DFT results

Compound & Space group & Theory & Formation energy from the elements [eV atom⁻¹] \\
\hline
Ti3FeRh4 & C2/m & DFT (r2SCAN) & -0.71 \\